| Compound | Symmetry | System | Theory | Harmonic average of the effective mass of holes over crystal directions [m_e] |
|---|---|---|---|---|
| Ga2TeS | R3m | sheet, 1 layer | SCAN | 0.178 |